Computed values

Pd at the Σ13 (431)[-111] symmetric tilt grain boundary in bcc Mo, substituting for Mo 2.9 Å from the boundary plane, one solute atom per 1.01 nm²; r2SCAN meta-GGA (remark: this method missed its lab check); E_seg relative to a substitutional site in bulk Mo (negative if bound) -0.21 eV